First-principles data

1. CoFe3 (No. 59): MEAM (force field) Debye temperature from elastic wave velocities 272.0 K
2. CoPdPt6Si2Ge2 (Pm), 1 + 1 superlattice: PBEsol E_f -0.50 eV per atom
3. MoSe2F (No. 166): r2SCAN cell volume per atom 19.0 Å^3/atom
4. Co2WRu (No. 10), 4:4 superlattice: PET-OMat-S (machine-learned potential) Hill shear modulus 102.8 GPa, VRH Young's modulus 271.3 GPa, VRH Poisson's ratio 0.319, polycrystalline P-wave velocity 5.402 km s⁻¹, transverse wave speed c_T in a polycrystalline solid 2.785 km s⁻¹, Debye temperature from elastic wave velocities 398.8 K
5. TaWRh4Ni2 (Cm), 2 + 2 superlattice: r2SCAN N(E) within ~0.4 eV of E_F 0.627 states/eV per atom
6. AgCuCo2W2Ti2 (No. 6), 2:2 superlattice: EAM (force field) (remark: doubtful: it relaxed to a cell whose proportions differ from the given one's by over 8%) cell volume per atom 15.1 Å^3/atom
7. SnAlPd2 (No. 26), 1:1 superlattice: HSEsol+SOC theoretical band-gap energy 0.00 eV
8. MoCoTa (No. 115), 2:2 superlattice: PET-OMat-S (machine-learned potential) K_0 221 GPa